formula & case & functional & remark & result \\
\hline
the aqueous cleavage of the Si-H bond of Si(OH)3-H by water (helped by NH3) & 3 further explicit waters, etchant at 1 mol/L, associative path & ωB97M-V/C-PCM//B3LYP-D4 & this method missed its lab check & Gibbs free energy barrier at 25 °C (largest rise from the reactants or any preceding minimum) 81.7 kJ/mol; log₁₀(k_TST/s⁻¹) per bond (25 °C, [etchant] = 1 M) -1.5 \\
aqueous cleavage of the Ge-Si bond of Ge(OH)2-Si on an edge of a ten-atom cage cut from silicon and capped with H, as on a (100) face, with Si elsewhere (a cluster model of SiGe) by HF & 1 M etchant, 3 more waters treated explicitly, associative channel, distinct from the lowest-lying path found & PBE0-D3(BJ)/SMD//B3LYP-D4 & this method missed its lab check; ωB97M-V's barriers for Ge and SiGe are far above those from measured etch rates & Gibbs free energy barrier at 25 °C (largest rise from the reactants or any preceding minimum) 125.4 kJ/mol \\
aqueous-phase Si–N bond scission by F⁻/NH4⁺ in the SiN_x model cluster Si(NH2)F2-NHSiH3 & 1 M pre-complexed etchant, +3 explicit H2O, associative route, alternative to the lowest route found & PBE0-D3(BJ)/SMD//B3LYP-D4 & this method missed its lab check; the vibrations don't confirm a saddle; ωB97M-V's Si-N barriers are far below those from measured etch rates & Gibbs free energy barrier at 25 °C (largest rise from the reactants or any preceding minimum) 30.1 kJ/mol \\
aqueous oxidation of the Si-P bond of Si(OH)3-PH2 (a cluster model of phosphorus-doped silicon) by H2O2 & 3 additional explicit water molecules, 1 M etchant, stepwise oxidation & LC-ωPBE-D3(BJ)/SMD//B3LYP-D4 & this method missed its lab check; a lower path may exist & Gibbs free energy barrier at 25 °C (largest rise from the reactants or any preceding minimum) 131.0 kJ/mol; log₁₀(k_TST/s⁻¹) per bond (25 °C, [etchant] = 1 M) -10.2 \\
the aqueous cleavage of the Si-O bond of Si(NH2)3-OSiH3 (a cluster model of silicon oxynitride) by H2F3⁻ & 3 further explicit waters, etchant at 1 mol/L, associative path & ωB97M-V/SMD//B3LYP-D4 & this method missed its lab check; probably overstates the barrier, as another protonated group would leave first & free energy of activation ΔG_act (25 °C, max. rise from reactants or any prior minimum, even off-path) 84.5 kJ/mol; log₁₀(k_TST/s⁻¹) per bond (25 °C, [etchant] = 1 M) -2.0 \\
attack of water on silicon (modeled by the Si(SiH3)F2-H cluster), aided by H3PO4(aq), with rupture of the Si–H bond & with 3 extra explicit water molecules and 1 M etchant, via an associative route & ωB97M-V/SMD//B3LYP-D4 & this method missed its lab check & Gibbs free energy barrier at 25 °C (largest rise from the reactants or any preceding minimum) 72.0 kJ/mol; log₁₀(k_TST/s⁻¹) per bond (25 °C, [etchant] = 1 M) 0.2; log10 of the dilute-limit bimolecular TST rate constant per bond in M⁻¹ s⁻¹ at 25 °C 0.2 \\
water-induced Si–O bond scission of Si(OH)F2-OH in aqueous medium & microsolvated by 3 additional waters, in pure water, associative channel & PBE0-D3(BJ)/SMD//B3LYP-D4 & this method missed its lab check & Gibbs free energy barrier at 25 °C (largest rise from the reactants or any preceding minimum) 30.1 kJ/mol; log10 of the pseudo-first-order Eyring rate constant per bond in s⁻¹ at 25 °C in pure water 7.5 \\
the aqueous cleavage of the Si-O bond of Si-OH at a corner of the cube Si8O12, whose other corners bear H (a cluster model of SiO2) by water (helped by H3PO4) & 3 further explicit waters, etchant at 1 mol/L, associative path & ωB97M-V/C-PCM//B3LYP-D4 & this method missed its lab check & Gibbs free energy barrier at 25 °C (largest rise from the reactants or any preceding minimum) 87.7 kJ/mol; log₁₀(k_TST/s⁻¹) per bond (25 °C, [etchant] = 1 M) -2.6 \\